Calculated properties

When the Si_i[0] defect in Zr3HfSi4S4 in I4mm (24-atom supercell, referenced to the pure elements) is calculated with PBE (remark: doubtful: it includes the strain energy of another functional's geometry), the formation energy is 5.0 eV.
When the V_In[0] defect (site 2 of 3) in GaInAsSb in Pm (24-atom supercell, referenced to the pure elements) is calculated with MACE-MPA-0 (machine-learned potential), the formation energy is 1.8 eV.